Calculations on the (C_Si + C_Si) complex in β-Si3N4 (charge -2, Cs symmetry, local vibrational mode: the 3rd highest of 3 found about its light atoms, in a phonon gap) with r2SCAN (remark: its lab check passed, but had no case like this; further local modes may be missing; may lie within the host's longitudinal optical band) yield a ¹²C→¹³C isotope shift of the harmonic frequency with both defect C atoms substituted of -6.6 cm-1.
Calculations on the (O_N + Be_Ga) complex in wurtzite GaN (charge 0, C3v symmetry, local vibrational mode: the 2nd highest of 4, 2-fold degenerate, in a phonon gap) with r2SCAN (remark: its lab check passed, but had no case like this) yield a harmonic ¹⁶O → ¹⁸O isotope shift for the defect O atom of -19.0 cm-1.
With r2SCAN, we obtain for B on Mg's site next to a vacancy of O in MgO (space group Fm-3m) (charge +3, Cs symmetry, local vibrational mode: the highest of 4, mainly a stretch of O-B) (remark: its lab check passed, but had no case like this) a ¹¹B→¹⁰B isotope shift of the harmonic frequency for the defect's B atom of 42.9 cm-1 and a ¹⁶O → ¹⁸O isotope shift of the harmonic frequency for an O atom 1.40 Å from the defect B atom of -9.6 cm-1.
With r2SCAN, we obtain for the (H_i + Si_Hf) complex in ordered Hf0.5Zr0.5O2 (space group Pc) (polar orthorhombic phase, Hf and Zr in alternate (001) planes, charge -1, C1 symmetry, local vibrational mode: the highest of 6, mainly a stretch of Si-H) a change in harmonic wavenumber upon deuteration at the defect's H site of -765.9 cm-1, a harmonic isotopic frequency ratio ω_H/ωD (D substituted for the H atom of the defect) of 1.391 and an isotopic shift Δν in the harmonic approximation (³⁰Si relative to ²⁸Si at the Si atom of the defect) of -2.9 cm-1.
Calculations on a vacancy of Si next to interstitial H in alpha-quartz SiO2 (space group P3221) (charge +1, C1 symmetry, local vibrational mode: the 3rd highest of 3 found about its light atoms, in a phonon gap) with r2SCAN (remark: its lab check passed, but had no case like this; further local modes may be missing; may depend on the cell's size and k-points) yield a change in harmonic wavenumber upon deuteration at the defect's H site of -18.5 cm-1 and a harmonic isotopic frequency ratio ω_H/ωD (D substituted for the H atom of the defect) of 1.019.
With r2SCAN, we obtain for the (V_Y + Al_Y) complex in cubic Y2O3 (charge -3, C1 symmetry, local vibrational mode: the highest of 2 found about its light atoms, mainly a stretch of O-Al) (remark: its lab check passed, but had no case like this) a ¹⁶O → ¹⁸O isotope shift of the harmonic frequency for an O atom 1.77 Å from the defect Al atom of -26.7 cm-1.
Calculations on the (N_i + P_C) complex in 4H-SiC (4H polytype, charge 0, C1 symmetry, local vibrational mode: the 2nd highest of 2 found about its light atoms) with r2SCAN (remark: may lie within the host's longitudinal optical band) yield a change in harmonic vibrational frequency on ¹⁵N labelling of the ¹⁴N atom of the defect of -6.2 cm-1 and a harmonic wavenumber shift on replacing ¹²C with ¹³C at a neighboring site 1.43 Å from the defect N atom of -11.3 cm-1.
With r2SCAN, we obtain for the (N_O + In_Hf) complex in m-HfO2 (charge +3, at a 3-fold site of O, C1 symmetry, local vibrational mode: the 2nd highest of 2, an asymmetric O-N-O stretch) (remark: its lab check passed, but had no case like this) a change in harmonic vibrational frequency on ¹⁵N labelling of the ¹⁴N atom of the defect of -18.4 cm-1.
Calculations on the (O_i + H_i) complex in zinc blende Si0.5Ge0.5 (an ordered alloy, charge -1, Cs symmetry, local vibrational mode: the 8th highest of 8, mostly of atoms other than the defect's H and O, in a phonon gap) with r2SCAN (remark: its lab check passed, but had no case like this) yield a harmonic ¹⁶O → ¹⁸O isotope shift for the defect O atom of -0.8 cm-1.
With r2SCAN, we obtain for H_i in tungstenite (WS2) (space group P63/mmc) (2H polytype, at the measured lattice, charge -1, Cs symmetry, local vibrational mode: the 4th highest of 4, mostly of atoms other than the defect's H, in a phonon gap) (remark: its lab check passed, but had no case like this) a change in harmonic wavenumber upon deuteration at the defect's H site of -3.1 cm-1, a harmonic isotopic frequency ratio ω_H/ωD (D substituted for the H atom of the defect) of 1.013 and a harmonic frequency shift Δω for ³⁴S substituting for one ³²S at a distance of 1.48 Å from the defect's hydrogen of -5.3 cm-1.
Calculations on N_i in InGaZnO4 (space group P2/m) (Ga and Zn ordered in rows, charge +2, C1 symmetry, local vibrational mode: the highest of 3 found about its light atoms) with r2SCAN (remark: its lab check passed, but had no case like this; further local modes may be missing) yield a change in harmonic vibrational frequency on ¹⁵N labelling of the ¹⁴N atom of the defect of -26.0 cm-1 and a ¹⁶O → ¹⁸O isotope shift of the harmonic frequency for an O atom 1.34 Å from the defect N atom of -15.7 cm-1.
With r2SCAN, we obtain for C on Al's site next to Ca on Al's site in α-Al2O3 (space group R-3c) (charge 0, C1 symmetry, local vibrational mode: the 3rd highest of 3, mostly of atoms other than the defect's C) (remark: its lab check passed, but had no case like this) a ¹²C→¹³C isotope shift of the harmonic frequency for the defect's C atom of -2.8 cm-1.
Calculations on the (H_i + C_Ge) complex in Ge-I (at the measured lattice, charge -1, C3v symmetry, local vibrational mode: the 4th highest of 4) with r2SCAN yield a change in harmonic wavenumber upon deuteration at the defect's H site of -12.8 cm-1, a harmonic isotopic frequency ratio ω_H/ωD (D substituted for the H atom of the defect) of 1.033 and a ¹²C→¹³C isotope shift of the harmonic frequency for the defect's C atom of -13.5 cm-1.
With r2SCAN, we obtain for B on Si's site next to Pt on Si's site in diamond cubic Si (space group Fd-3m) (charge -1, Cs symmetry, local vibrational mode: the 3rd highest of 3) (remark: less sure, as it changed much in a smaller cell) a ¹¹B→¹⁰B isotope shift of the harmonic frequency for the defect's B atom of 21.8 cm-1.
Calculations on the (H_i + Si_C) complex in diamond (C) (charge +1, C1 symmetry, local vibrational mode: the highest of 2, an asymmetric C-H-C stretch) with r2SCAN (remark: rough, as the stretch pulls hard on its neighbours) yield a change in harmonic wavenumber upon deuteration at the defect's H site of -889.8 cm-1 and a harmonic isotopic frequency ratio ω_H/ωD (D substituted for the H atom of the defect) of 1.395.
With r2SCAN, we obtain for C_As in CuAu-type In0.5Ga0.5As (In and Ga in alternate (001) planes (the real alloy is mostly random), charge -1, C2v symmetry, local vibrational mode: the highest of 3) a ¹²C→¹³C isotope shift of the harmonic frequency for the defect's C atom of -20.3 cm-1.
With r2SCAN, we obtain for F on O's site next to Si on Hf's site in HfSiO4 (space group I41/amd) (charge -1, C1 symmetry, local vibrational mode: the only one, mainly a stretch of Si-F, in a phonon gap) (remark: its lab check passed, but had no case like this) a harmonic frequency shift on substituting ³⁰Si for ²⁸Si at a neighboring site 1.61 Å from the defect F atom of -9.9 cm-1.
With r2SCAN, we obtain for the (C_O + C_O) complex in bixbyite In2O3 (charge +4, C1 symmetry, local vibrational mode: the 5th highest of 6 found about its light atoms, shared by the defect's C and C) (remark: its lab check passed, but had no case like this; further local modes may be missing) a ¹²C→¹³C isotope shift of the harmonic frequency with both defect C atoms substituted of -23.7 cm-1.
Calculations on interstitial H in zinc-blende CdTe (space group F-43m) (charge -1, C2v symmetry, local vibrational mode: the 3rd highest of 3, a bend or wag of H across its bonds to Cd and Cd) with r2SCAN yield a change in harmonic wavenumber upon deuteration at the defect's H site of -162.5 cm-1 and a harmonic isotopic frequency ratio ω_H/ωD (D substituted for the H atom of the defect) of 1.408.
With r2SCAN, we obtain for O on As's site next to interstitial H in zinc-blende AlAs (space group F-43m) (charge 0, Cs symmetry, local vibrational mode: the 2nd highest of 10 found about its light atoms, a bend or wag of H across its bonds to Al and Al) (remark: further local modes may be missing) a change in harmonic wavenumber upon deuteration at the defect's H site of -194.3 cm-1, a harmonic isotopic frequency ratio ω_H/ωD (D substituted for the H atom of the defect) of 1.349 and a harmonic ¹⁶O → ¹⁸O isotope shift for the defect O atom of -2.0 cm-1.
With r2SCAN, we obtain for the (H_i + C_O) complex in β-Ga2O3 (charge +3, at a 3-fold site of O, C1 but nearly Cs symmetry, local vibrational mode: the 2nd highest of 5, a bend or wag of H across its bond to C) a change in harmonic wavenumber upon deuteration at the defect's H site of -292.3 cm-1, a harmonic isotopic frequency ratio ω_H/ωD (D substituted for the H atom of the defect) of 1.275 and a ¹²C→¹³C isotope shift of the harmonic frequency for the defect's C atom of -7.6 cm-1.
Calculations on N_O in sinoite (Si2N2O) (charge -1, Cs symmetry, local vibrational mode: the highest of 2, an asymmetric Si-N-Si stretch) with r2SCAN (remark: its lab check passed, but had no case like this) yield a change in harmonic vibrational frequency on ¹⁵N labelling of the ¹⁴N atom of the defect of -32.8 cm-1.